First-principles data

transition-state theory on r2SCAN+rVV10 gives a single Mn atom adsorbed on the Mo(110) surface at a biaxial tensile strain of 1.5% (remark: not checked against measurements) a per-path rate constant for hopping in the lowest-barrier direction at 25 °C of 5.7e+07 s⁻¹, a per-path rate constant for hopping in the lowest-barrier direction at 100 °C of 4.7e+08 s⁻¹, a per-path rate constant for hopping in the lowest-barrier direction at 250 °C of 5.3e+09 s⁻¹ and a per-path rate constant for hopping in the lowest-barrier direction at 400 °C of 2e+10 s⁻¹.